DFT results

r2SCAN gives a vacancy on the oxygen sublattice complexed with a vacancy on the scandium sublattice in cubic Sc2O3 in Ia-3 (charge -1, on the Sc site with 6 O at 2.08 to 2.16 Å, atom: Sc with 5 O at 1.97 to 2.13 Å, 2.3 Å from the defect) a net Bader charge on Sc in the ground state of 2.01 e and a change in Sc Bader charge relative to the perfect crystal of -0.06 e.